Calculated properties

* gas-phase protolysis Ru(C2H5)Cp(CO)2 + H2O2 → Ru(OOH)Cp(CO)2 + C2H6: ωB97X-D3(BJ) activation entropy at 298 K and 1 bar (from separated reactants, singlet path) -163.4 J/(mol K), zero-point contribution to the activation enthalpy (from separated reactants, singlet path) -10.0 kJ/mol